First-principles data

crystal; space group; system; method; remark; result
HfTe4Ti; No. 12; -; rev-vdW-DF2; -; density of electronic states g(E) within roughly 0.2 eV on either side of the Fermi level 0.396 states/eV per atom
Mg5Sn3; No. 123; keeping the Cd5Sn3 lattice; MS2; -; density of electronic states g(E) within roughly 0.2 eV on either side of the Fermi level 0.451 states/eV per atom
F5PdSr; No. 71; -; PBEsol; -; density of electronic states g(E) within roughly 0.2 eV on either side of the Fermi level 0.092 states/eV per atom
RhRuZr6; No. 139; -3.6% biaxial strain parallel to (001); HSE06; -; "density of electronic states g(E) within roughly 0.2 eV on either side of the Fermi level 0.699 states/eV per atom; elastic strain energy 35.39 meV atom⁻¹; average in-plane stress (tensile positive) -7.845 GPa"
VFe2Pt2; C2/m; +1% uniaxial strain along [010]; PBEsol; doubtful; "density of electronic states g(E) within roughly 0.2 eV on either side of the Fermi level 1.026 states/eV per atom; spin polarisation near the Fermi level -27.76 %; largest local magnetic moment (spin contribution) 2.525 μB; elastic strain energy 0.609 meV atom⁻¹; σ_uniaxial (tensile > 0) 1.353 GPa"
CmO2; Fm-3m; -0.5% biaxial strain in the (111) plane; EV93; doubtful; "density of electronic states g(E) within roughly 0.2 eV on either side of the Fermi level 0.670 states/eV per atom; ⟨v_F⟩ 1.941 10⁵ m/s; spin polarisation near the Fermi level 100 %"
AuCdSb; No. 186; keeping the MgAuSb lattice; PBEsol; -; density of electronic states g(E) within roughly 0.2 eV on either side of the Fermi level 0.334 states/eV per atom
AgIr2Rh3; No. 156; -; WC; -; density of electronic states g(E) within roughly 0.2 eV on either side of the Fermi level 1.224 states/eV per atom
CoAu2Sn2; P3m1; -; HSE06; -; "density of electronic states g(E) within roughly 0.2 eV on either side of the Fermi level 0.362 states/eV per atom; elastic stiffness constant C11 145.4 GPa; elastic stiffness constant C12 97.38 GPa; elastic stiffness constant C13 96.29 GPa; elastic stiffness constant C33 72.62 GPa; elastic stiffness constant C44 36.25 GPa"
NbO6Ti2; No. 162; -; PBEsol; -; "density of electronic states g(E) within roughly 0.2 eV on either side of the Fermi level 0.675 states/eV per atom; spin polarisation near the Fermi level 18.04 %; largest local magnetic moment (spin contribution) 0.119 μB"
C3Ti2V2; No. 166; -; PBEsol; -; density of electronic states g(E) within roughly 0.2 eV on either side of the Fermi level 0.751 states/eV per atom
C4SiSn5; No. 8; -; r2SCAN; -; density of electronic states g(E) within roughly 0.2 eV on either side of the Fermi level 0.301 states/eV per atom
AlHfNi; No. 189; -; PBEsol; -; density of electronic states g(E) within roughly 0.2 eV on either side of the Fermi level 0.422 states/eV per atom
BaFeLaO6Ta; No. 82; -0.8% [100] uniaxial strain; PBEsol; -; "density of electronic states g(E) within roughly 0.2 eV on either side of the Fermi level 0.409 states/eV per atom; spin polarisation near the Fermi level -100 %; largest local magnetic moment (spin contribution) 3.566 μB; elastic strain energy 0.489 meV atom⁻¹; σ_uniaxial (tensile > 0) -1.342 GPa"
Al2Ir3Ta; No. 123; P = 10 GPa; HSE12s+SOC; -; density of electronic states g(E) within roughly 0.2 eV on either side of the Fermi level 0.227 states/eV per atom
AlNV2; No. 194; keeping the Ti2AlN lattice; AM05; -; density of electronic states g(E) within roughly 0.2 eV on either side of the Fermi level 0.853 states/eV per atom
CaNi2Sb2; No. 139; keeping the SrNi2Sb2 lattice; r²SCAN+SOC; -; density of electronic states g(E) within roughly 0.2 eV on either side of the Fermi level 0.466 states/eV per atom
C2GeHf4Zn; No. 187; -; HSE06; -; density of electronic states g(E) within roughly 0.2 eV on either side of the Fermi level 0.297 states/eV per atom
1T-tantalum disulfide; -; -1% [11-20] uniaxial strain; OFR2; -; "density of electronic states g(E) within roughly 0.2 eV on either side of the Fermi level 0.511 states/eV per atom; ⟨v_F⟩ 5.180 10⁵ m/s"
C2Si2TaTi3; No. 25; P = 6 GPa; r2SCAN; doubtful: the average over energy may be far from the value at the Fermi level itself, and can even change the other way; density of electronic states g(E) within roughly 0.2 eV on either side of the Fermi level 0.489 states/eV per atom
Ni4Si3Sn; No. 35; keeping the Ni4GeSi3 lattice; OFR2; -; density of electronic states g(E) within roughly 0.2 eV on either side of the Fermi level 0.280 states/eV per atom
Co4Ge4Pt; No. 139; -; PBEsol; -; "density of electronic states g(E) within roughly 0.2 eV on either side of the Fermi level 0.858 states/eV per atom; spin polarisation near the Fermi level 9.96 %; largest local magnetic moment (spin contribution) 0.222 μB"
Al2C2Cr3Mo; No. 156; -; r²SCAN+SOC; -; density of electronic states g(E) within roughly 0.2 eV on either side of the Fermi level 0.675 states/eV per atom
CuPPdSSe; No. 36; -; r2SCAN; -; density of electronic states g(E) within roughly 0.2 eV on either side of the Fermi level 0.230 states/eV per atom